{"compound": "orthorhombic AgAl", "space_group": "Pmmn", "method": "r2SCAN", "reflectivity at 450 nm [%]": 69, "reflectivity at 550 nm [%]": 74, "reflectivity at 633 nm [%]": 73, "reflectivity at 650 nm [%]": 73}